Computed values

Calculations on TiVMo14 (Cmmm) with DFT-r2SCAN yield a states at the Fermi level of 0.51 per eV per atom.
Calculations on Ba3Ca2Au4Zn2 (P-3m1) with DFT-r2SCAN yield a shear modulus of 11.3 GPa, a Young's modulus of 30.6 GPa, a Poisson ratio of 0.36, a density of 7.02 g/cm³, a hydrostatic bulk modulus of 35.5 GPa and a universal anisotropy index of 0.50.
Calculations on CePd₂Ga₂ (P4/nmm) with DFT-r2SCAN yield a nearest neighbours (Pd–Ga) of 2.49 Å and a nearest neighbours (Ce–Pd) of 3.30 Å.
Calculations on HfMnPt<sub>2</sub> (P4/mmm, No. 123) with DFT-r2SCAN yield an absorption of a small sphere in water (400 to 700 nm) of 16 μm²/μm³ and an absorption of a small sphere in water (700 to 1350 nm) of 7.1 μm²/μm³.
Calculations on CaCrSi2O6 (C2/c) with r2SCAN+U yield a mean electron mass of 4.70 m_e.
Calculations on MgNbIr<sub>2</sub> (P4/mmm, No. 123) with DFT-r2SCAN yield an energy of formation of -0.55 eV/atom.
Calculations on Ag<sub>3</sub>AuZn<sub>6</sub> (P2<sub>1</sub>/m, No. 11) with DFT-r2SCAN yield a states at the Fermi level of 0.24 per eV per atom.
Calculations on Y<sub>2</sub>SnGe<sub>2</sub> (Cmmm, No. 65) with DFT-r2SCAN yield a calculated band gap with spin-orbit coupling of 0.00 eV.
With DFT-HSE06, we obtain for Na<sub>2</sub>CdFeCl<sub>6</sub> (P1, No. 1) a calculated least direct gap of 3.67 eV.
With DFT-r2SCAN, we obtain for Hf<sub>2</sub>MnCo<sub>2</sub>Al<sub>5</sub> (P4/mbm, No. 127) a nearest neighbours (Co–Al) of 2.44 Å, a nearest neighbours (Hf–Co) of 2.57 Å and a nearest neighbours (Mn–Al) of 2.76 Å.
Calculations on half-Heusler LuAuSn with DFT-r2SCAN yield a gap slope with pressure of 7.5 meV/GPa, a calculated gap slope with log volume of -0.71 eV, a calculated least direct gap slope with log volume of -8.50 eV and a hydrostatic bulk modulus of 95.1 GPa.
Calculations on BaAgBiTe<sub>3</sub> (P2<sub>1</sub>/m, No. 11) with r2SCAN+rVV10 yield an elastic constant (C46) of -1.0 GPa.